First-principles data

[DFT-LDA] Rb2Pt (space group Fm-3m), on the lattice of Cs2Pt: calculated band gap = 1.41 eV
[r2SCAN meta-GGA] Be2CdS5Zn2 (space group No. 160), P = 8 GPa: change in volume = -8.325 %
[HSE06+D3(BJ)] 1T-hafnium(IV) sulfide, uniaxially strained by +2% along [1-100]: calculated smallest direct gap = 2.692 eV
[GFN1-xTB (tight binding)] As3Ga6P2Sb (space group No. 115), (001) in-plane biaxial strain of +2% (remark: without LO-TO splitting): highest zone-center phonon = 306 cm-1
[HSE06 hybrid DFT] Ni2SrZr (space group No. 123): calculated band gap = 0.00 eV
[OFR2] Al4CuRh2 (space group No. 123) (remark: doubtful: it includes the strain energy of another functional's geometry): formation energy = -0.65 eV/atom
[r2SCAN meta-GGA] O2S2SnSr2 (space group No. 12): mean electronic relative permittivity = 4.688, long-wavelength refractive index (mean over directions) = 2.165
[rev-vdW-DF2] K2PtS2 (space group Cmc21): calculated smallest direct gap = 1.635 eV
[r2SCAN meta-GGA] LaTiPt2Zn (space group I-4m2), +2.25% biaxial strain in the (100) plane: volume = 20.0 Å³/atom
[v2-sregTM] GaIn5S8 (space group No. 82), uniaxially strained by +1% along [110]: density of states within about 0.4 eV of the Fermi level = 0.259 states/eV per atom
[BEEF-vdW] Hf2SSeTe2 (space group No. 6): density of states within about 0.2 eV of the Fermi level = 0.156 states/eV per atom
[PET-OMAD-S (machine-learned potential)] Ge2Si3C3 (space group P3m1), +1.5% shear strain between [11-20] and [1-100] (remark: without LO-TO splitting): highest zone-center phonon = 795 cm-1
[r2SCAN meta-GGA] Cu3Ga (space group Pm-3m): density of states within about 0.4 eV of the Fermi level = 0.284 states/eV per atom
[Stillinger-Weber (force field)] S4Se2TeZn7 (space group No. 8): bulk modulus = 86 GPa
[HSE06 hybrid DFT] B2Co3Lu (space group No. 191): calculated band gap = 0.00 eV [measured: band gap 0 eV (a metal, no gap)]
[r2SCAN meta-GGA] InGaAsBi (space group P3m1): volume = 30.2 Å³/atom
[PET-OMat-S (machine-learned potential)] HfN4NbZr2 (space group No. 156): lowest optical phonon at the zone centre (negative if imaginary) = 95.03 cm⁻¹
[HSE06 hybrid DFT] Fr2ZnF5 (space group P4/mmm), -2% uniaxial strain along [110] (remark: without LO-TO splitting): highest zone-center phonon = 475 cm-1
[MACE-MPA-0 (machine-learned potential)] Co2TeY2 (space group No. 187): volume = 22.4 Å³/atom
[M06-2X] BaPdH2 (space group R-3m): calculated smallest direct gap = 3.441 eV
[optB88-vdW] AsISrZn (space group No. 166): volume = 30.7 Å³/atom
[HSE06 hybrid DFT] CdLi2Mg (space group No. 225), keeping the Li2MgIn lattice: calculated band gap = 0.00 eV
[r2SCAN+D3(BJ)] diphosphorus trisulfide (space group No. 62): hole mass (harmonic mean over directions) = 0.619 m_e
[HSE06 hybrid DFT] Co4NiTa (space group No. 216): density of states within about 0.2 eV of the Fermi level = 0.617 states/eV per atom, spin polarisation near the Fermi level = -62.08 %, largest spin moment on one atom = 2.098 μB
[OFR2] InZr3 (space group No. 194): calculated band gap = 0.00 eV
[r2SCAN meta-GGA] Mg4SSe2Te (space group No. 115), uniaxially strained by -1.6% along [110]: mean transverse strain = 0.673 %
[rigid-ion Morse (force field)] BaMg2O3 (space group Immm), +1.6% biaxial strain in the (100) plane: energy relative to the unstrained cell = 2.579 meV/atom, mean in-plane stress, positive in tension = 1.979 GPa
[MACE-MPA-0 (machine-learned potential)] HgS2Se2Zn3 (space group No. 6), uniaxial ε_[100] = +3%, ε_⊥ = 0 (remark: without LO-TO splitting): highest zone-center phonon = 278 cm-1
[DFT (PBEsol)] As4Ca3Cd2Cu2 (space group No. 164), (11-20) biaxial strain, ε_∥ = -2.25%, ε_⊥ = 0 (remark: doubtful: the gap is so narrow that the bands may be crossed or inverted): calculated band gap = 0.09 eV
[r2SCAN meta-GGA] Br3Fr2I2K3 (space group No. 12) (remark: doubtful): hole mass (harmonic mean over directions) = 1.639 m_e
[DFT-LDA] CrRh3 (space group No. 194): density of states within about 0.2 eV of the Fermi level = 1.097 states/eV per atom, spin polarisation near the Fermi level = 13.85 %, largest spin moment on one atom = 0.357 μB
[DFT (PBEsol)] TeSe3O (space group P1), -1% biaxial strain in the (010) plane: calculated smallest direct gap = 1.240 eV